Formula, Symmetry, Method, Formation energy referenced to the P1 phases of Cu2ZnSnSSe3 and Cu2ZnSnSTe3 [meV per atom]
Cu2ZnSnSTeSe2, P1, rev-vdW-DF2, 3.680